DFT results

We ran PBEsol on tetragonal SiTiZr (I4/mmm) and found that its magnetic moment is 0.0 μB per atom.

We ran r²SCAN on monoclinic BaBeF₄O₂Si (P2₁) and found that its magnetic moment is 0.0 μB per atom.

When rhombohedral CdCl₁₄Pb₂S₁₄W₆ (R3̄) is calculated with HSE06+D3, the magnetic moment is 0.0 μB per atom.

We ran r2SCAN+rVV10 on orthorhombic AlCuSSe (I2₁2₁2₁) and found that its magnetic moment is 0.0 μB per atom.

When triclinic CaHf₂₂N₁₆O₂₄U (P1) is calculated with r2SCANh, the magnetic moment is 0.0 μB per atom.

We ran r²SCAN on Sm3IrIn5 (P-62m) (remark: 4f moments left out) and found that its magnetic moment is 0.0 μB per atom.

When orthorhombic FO₃SbZn (Pca2₁) is calculated with r2SCAN+rVV10, the magnetic moment is 0.0 μB per atom.

We ran r2SCAN+rVV10 on cubic ClF₃GeSn (P2₁3) and found that its magnetic moment is 0.0 μB per atom.

We ran r²SCAN on hexagonal AsMnNi (P6̄2m) and found that its magnetic moment is 0.0 μB per atom.

We ran r2SCAN+rVV10 on triclinic Al₄As₇In₄Sb (P1) and found that its magnetic moment is 0.0 μB per atom.

When rhombohedral Al₃C₃Sc (R3m) is calculated with r²SCAN, the magnetic moment is 0.0 μB per atom.

When MgCdSi2P4 (I-4) is calculated with r2SCANh, the magnetic moment is 0.0 μB per atom.

When rhombohedral As₂NdO₂YZn₂ (R3m) is calculated with r²SCAN (remark: 4f moments left out), the magnetic moment is 0.0 μB per atom.

When monoclinic BrClCs₂F₄Te (C2/c) is calculated with r²SCAN, the magnetic moment is 0.0 μB per atom.

We ran r2SCAN+rVV10 on tetragonal InN (P4/nmm) and found that its magnetic moment is 0.0 μB per atom.

When monoclinic Cs₃Ir₂Te₆Y (C2/m) is calculated with r²SCAN, the magnetic moment is 0.0 μB per atom.

When monoclinic IrScTe₄ (P2/m) is calculated with r2SCAN+D4, the magnetic moment is 0.0 μB per atom.

When orthorhombic Br₃InSn (Pnma) is calculated with r²SCAN, the magnetic moment is 0.0 μB per atom.

We ran r²SCAN on SrCa2Br2F4 (I4/mmm) and found that its magnetic moment is 0.0 μB per atom.

When orthorhombic CdN₆Sn₃Zn₂ (C222) is calculated with r2SCAN+rVV10, the magnetic moment is 0.0 μB per atom.

When monoclinic O₃TlV (Pc) is calculated with r²SCAN, the magnetic moment is 0.0 μB per atom.

We ran r²SCAN on trigonal AuGaO₅Y₂ (P31m) and found that its magnetic moment is 0.0 μB per atom.

When monoclinic Al₅Cd₂LiTe₁₀ (C2) is calculated with r2SCAN+rVV10, the magnetic moment is 0.0 μB per atom.

When orthorhombic Br₃CdRb (Pnma) is calculated with r²SCAN, the magnetic moment is 0.0 μB per atom.

We ran r²SCAN on tetragonal IOY (P4/nmm) and found that its magnetic moment is 0.0 μB per atom.

We ran r²SCAN on rhombohedral Be₈CuInS₁₆Zn₆ (R3m) and found that its magnetic moment is 0.0 μB per atom.

We ran r2SCAN+rVV10 on MgIn2SnSb4 (I-42m) and found that its magnetic moment is 0.0 μB per atom.

When orthorhombic BiCa₂₃KO₃₂Zr₃ (Amm2) is calculated with r2SCAN0, the magnetic moment is 0.0 μB per atom.

We ran HSE06+D3 on monoclinic CdFH₂O₃Tl (P2₁) and found that its magnetic moment is 0.0 μB per atom.

When PtInPb (F-43m) is calculated with r²SCAN, the magnetic moment is 0.0 μB per atom.

When monoclinic NiTe₃Y₄ (P2/c) is calculated with r²SCAN, the magnetic moment is 0.0 μB per atom.

When NiCu12Ga3 (Im-3m) is calculated with r²SCAN, the magnetic moment is 0.0 μB per atom.